Calculated properties

PBEsol on r²SCAN geometries run on additional indium atom in the amorphous Ta2O5 matrix, average of the lowest-energy sites of the cells (remark: not checked against measurements; a learned potential made the glass) finished: (+1/+3) transition level above the valence band = 2.00 eV
DD-RSH-CAM run on ordered Ge0.25Si0.75 in P-4m2, Sr at the Si position (Sr_Si), ordered alloy, host site 2g (neighbors: 2 × Si, 2 × Ge, ⟨d⟩ = 2.38 Å) (remark: a charge may not be stable; may be too deep; this method missed its lab check) finished: (-2/-1) double acceptor level above the valence band = 0.86 eV, (-2/-1) double acceptor level below the conduction band = 0.03 eV
DFT-HSE06 run on 2H-WSe2 in P63/mmc, Au on W's site (remark: spin-orbit coupling matters here, and is left out; less sure for a partly filled d or f shell; a charge may not be stable) finished: (-2/-1) double acceptor level above the valence band = 1.32 eV, (-2/-1) double acceptor level below the conduction band = 0.19 eV
r²SCAN+rVV10 run on an adatom of Bi on free-standing monolayer GaS (remark: such values missed their lab check) finished: (+1/+2) double donor level above the valence band = -0.82 eV, (+1/+2) double donor level below the conduction band = 3.63 eV, (+2/+1) transition level referenced to vacuum = -7.31 eV, (0/+1) donor level above the valence band = 1.06 eV, (0/+1) donor level below the conduction band = 1.75 eV, (+1/0) transition level referenced to vacuum = -5.44 eV